According to r2SCAN on HSE06 geometries, Al on Zr's site next to C on O's site in monoclinic ZrO2 (P21/c) (charge +2, spin 1/2, on the O site with 3 Zr at a mean 2.09 Å, about C1 symmetry, nucleus: Zr with 7 O at 2.03 to 2.36 Å, 3.41 Å from the atom with the most spin) (remark: the isotropic part is numerically unsure by about 3 MHz; the isotropic part lacks core polarization; in a test radical the isotropic part was over 25% off the all-electron value) has a ⁹¹Zr Fermi contact term A_iso of -5.68 MHz.
According to PBEsol on HSE06 geometries, a La substitutional on Hf neighboring a F substitutional on O in ordered Hf0.5Zr0.5O2 (Pc, monoclinic) (polar orthorhombic phase, Hf and Zr in alternate (001) planes, charge +1, spin 1/2, on the O site with 1 Hf and 2 Zr at a mean 2.11 Å, about C1 symmetry, nucleus: Zr with 7 O at 2.02 to 2.29 Å, 4.02 Å from the atom with the most spin) (remark: a lower, rearranged state exists; the isotropic part is numerically unsure by about 3 MHz; the isotropic part lacks core polarization) has a ⁹¹Zr Fermi contact term A_iso of -8.38 MHz.